DFT results

- 4-layer stack of MoSi2N4 in AbBcBbA BcCaCcB CaAbAaC AbBcBbA stacking, stacking listed bottom to top, anions in uppercase: DFT-LDA (remark: not checked against measurements) cell parameter a (kept at the isolated-layer value) 2.878 Å, electrostatic potential offset between vacuum plateaus (top minus bottom) 408.0 mV, out-of-plane 2D polarisation (positive upwards) 3.613 pC/m
- gas-phase dissociative electron attachment e⁻ + HfCl(NMe2) → HfCl + NMe2⁻: CCSD(T)//ωB97X-D3(BJ) (remark: not checked against measurements; the spin-orbit correction may lower a closed shell slightly too much) 0 K thermochemical threshold energy 3.67 eV
- Al (Fm-3m), Ru-O pair (Ru on Al's site and interstitial O), 108-site supercell, 4.35 Å apart, sharing 1 host neighbour, O beside 4 Al: r²SCAN (remark: not checked against measurements; may not be converged with the k-mesh) binding energy (positive for attraction) 0.001 eV
- diamond cubic Si, Ti(Si), charge -1, spin 1/2, about D2d symmetry, nucleus: Si with 4 Si at 2.33 to 2.36 Å, 3.89 Å from the atom with the most spin, mean of 8 alike: DD-PBE0 on HSE06 geometries (remark: sensitive to the k-mesh) spin density integrated over the atom's Voronoi cell 0.007 electrons
- free-standing rock-salt (Fm-3m) MgO(100) slab with 8 cation layers, cell: 2×2, cell area: 35 Å², H₂O uptake: 5 per face per cell: r²SCAN+rVV10 (remark: not checked against measurements) cation interlayer relaxation Δd_1,2 vs. bulk (counted from the surface inward, top and bottom averaged) 2.2 %, cation interlayer relaxation Δd_2,3 vs. bulk (counted from the surface inward, top and bottom averaged) -0.3 %, cation interlayer relaxation Δd_3,4 vs. bulk (counted from the surface inward, top and bottom averaged) 0.1 %, cation interlayer relaxation Δd_4,5 vs. bulk (counted from the surface inward, top and bottom averaged) 0.0 %
- strontium cadmium germanide (SrCd₂Ge₂) (I4/mmm, #139), r2SCAN lattice parameters and atomic positions: GGA-PBEsol ρ₀λ product along a (constant mean free path approximation) 23.2 ×10⁻¹⁶ Ω m², ρ₀λ product along c (constant mean free path approximation) 12.3 ×10⁻¹⁶ Ω m², ratio λ/⟨σ⟩ of mean free path to direction-averaged conductivity (constant λ) 17.9 ×10⁻¹⁶ Ω m²
- substitutional B on one Al site 5.8 Å below the Al-terminated RuAl(100) surface: RPBE on rescaled rev-vdW-DF2 geometries (remark: the same calculation in rev-vdW-DF2 missed its lab check on pure metals) reaction energy of B-for-Al substitution by BH₃ gas, with 3/2 H₂(g) and solid Al as by-products 1.28 eV
- ZB GaAs, Rh(Ga): HSE (remark: spin-orbit coupling matters here, and is left out; less sure for a partly filled d or f shell) ε(+1/0) − Ev 0.37 eV, Ec − ε(+1/0) 0.99 eV, ε(0/−1) − Ev 0.85 eV, Ec − ε(0/−1) 0.51 eV